When an O atom (neighbours Ga at 1.91 Å (which has 3 O), In at 2.16 Å (6 O), In at 2.26 Å (5 O); 2.95 Å from the defect) at an O vacancy (charge +1; the missing O was bonded to 1 In, 2 Ga and 1 Zn; nearest metals Ga at 1.8 Å, In at 1.9 Å, Ga at 2.5 Å, Zn at 2.6 Å and Ga at 3.8 Å) in a-In–Ga–Zn–O with cation ratio In:Ga:Zn = 1:2:1 is calculated with r²SCAN (remark: a learned potential made the glass; this form is never the stable one in HSE06), the N_s↑ − N_s↓ in the atom's PAW sphere is 0.006 electrons and the p contribution to the atom's net spin in its projector augmented-wave (PAW) sphere is 0.069 electrons.
We ran r2SCAN+rVV10 on tetragonal (P42/nmc) Hf0.5Zr0.5O2:Sr with Sr at a cation-site fraction of 3.12% and compensating V_O at an O-site fraction of 1.56% (epitaxial constraint: polar phase (001), biaxial strain 0%, orientation of lowest energy for this phase, 1 SQS, Zr16Hf15SrO63) (remark: this method missed its lab check; the tetragonal cell is distorted, and is tetragonal only on average) and found that its one third of the trace of the static dielectric tensor at fixed strain is 34.2, its ε_⊥ at constant strain (4-fold axis in-plane) is 45.0, its lowest eigenvalue of the clamped static dielectric tensor is 20.4, its middle principal static relative permittivity at fixed strain is 33.4 and its largest principal low-frequency dielectric constant, clamped (fixed strain) is 48.8.
When SiH2F2 on Si-terminated TaSi2(10-12) is calculated with rev-vdW-DF2 (remark: this method missed its lab check on binding energies), the adsorption Gibbs free energy ΔG_ads(T, p) at T = 200 °C and p = 10 Pa, harmonic approximation is 0.45 eV, the adsorption Gibbs free energy ΔG_ads(T, p) at T = 300 °C and p = 10 Pa, harmonic approximation is 0.71 eV and the adsorption Gibbs free energy ΔG_ads(T, p) at T = 400 °C and p = 10 Pa, harmonic approximation is 0.97 eV.
When gaseous SiH3Br⁺ (doublet, cation of: bromosilane) is calculated with ωB97X-D3(BJ), the length of the shortest bond between central Si and ligand H is 1.467 angstrom, the maximum centre-to-ligand Si–H distance is 1.480 angstrom, the distance between the silicon and bromine atoms is 2.361 angstrom, the smallest ∠(Br–Si–H) is 92 degrees, the widest Br–Si–H angle is 103 degrees and the smallest ∠(H–Si–H) is 117 degrees.